Calculated properties

Our DFT code (PBEsol) run on C: diamond with 1 B and 1 S added, and 4 C removed, structure b20bc4 finished: energy relative to the starting structure = -0.32 eV
r²SCAN run on Ta9Ni2S6 in P-62m finished: magnetic moment = 0.00 Bohr magnetons per atom
r²SCAN run on Pt2Ir3Ru3P4 in P-43m finished: theoretical density = 13.50 g/cc, formation energy ΔEcp relative to the most competing phases = 47 meV/atom, cohesive energy per atom = 5.91 eV/atom, total density of states (TDOS) at EF = 0.47 per eV per atom
RPBE against the same mixture run on BaNiSn3 in I4mm, compare: mixture finished: RPBE energy relative to the mixture of competing phases = -14 meV/atom
Our DFT code (r2SCAN) run on crystal of CdTe grown at anion share 0.25 and a temperature of 1000 °C, with phosphorus doping of 10^17.2 per cm³ finished: log₁₀ of the hole density in cm⁻³ = 17.83, acceptor ionisation energy = 0.0498 eV, chemical potential excess over saturation = -1.10 eV
Quantum ESPRESSO (PBE, unrelaxed) run on NiAl (B2) system at a degree of Al richness of 1 finished: share of {100} facets = 15.7 %, mean work function = 4.73 eV
Our DFT code (LDA, charged gate) run on Br|Si2Ge1|H at +0.4% strain with 12×10¹² electrons per cm² finished: Stark-induced change in the band gap = -65 meV, capacitance-equivalent thickness (CET) = 1.43 nm
r²SCAN run on Mg2Lu3Sb3O14 in R-3m finished: mean atomic volume = 11.8 Å³/atom
r²SCAN run on Ni2HfGe2 in I4/mmm finished: magnetic moment = 0.00 Bohr magnetons per atom
HSE run on Na2KBN2 in I4/mmm finished: theoretical smallest direct gap = 3.49 eV
r²SCAN run on AuCu3-type Al3U finished: maximum on-site magnetic moment = 2.31 μB, saturation magnetization = 0.00 T, abs(P(EF)) = 0.0 %, ferromagnetic stabilization energy relative to the lowest competing magnetic order = -150 meV per magnetic atom
r²SCAN run on Sn2Cs2O3 in Pnma finished: formation energy from the elements = -1.58 eV/atom